LDA run on antiperovskite Ca3PbO [Pm-3m] finished: formation energy = -1.89 eV per atom
PBE run on Cs2Fe3ZrF12 [R-3m] finished: formation energy = -2.64 eV per atom
rSCAN run on WMoS6 [P4mm] (remark: doubtful: it includes the strain energy of another functional's geometry) finished: formation energy = -0.15 eV per atom
vdW-DF-cx run on Ga3Ir2La2Sb3 [Cm, monoclinic] (remark: doubtful: it includes the strain energy of another functional's geometry) finished: formation energy = -0.63 eV per atom
PBEsol run on VOSe [Cmmm, orthorhombic] finished: formation energy = -1.45 eV per atom
PBE run on Rh3MnB2C2 [P-6m2, hexagonal] (remark: doubtful: it includes the strain energy of another functional's geometry) finished: formation energy = 0.16 eV per atom
MACE-MPA-0 (machine-learned potential) run on YInAl2O6 [P-3m1] finished: formation energy = -2.88 eV per atom
LDA run on TlP [Pm-3m, cubic] finished: formation energy = 0.51 eV per atom